DFT results

DFT-PBEsol predicts that scheelite SrWO4 in I4_1/a (-3.6% biaxial strain in (110), no Poisson relaxation) has an average of the two in-plane principal stresses (tension taken as positive) of -7.077 GPa.
r2SCAN+D3(BJ) predicts that C6H8N2O3 in C2/c (at a pressure of 6 GPa) has a CBM effective mass of 2.54 m₀.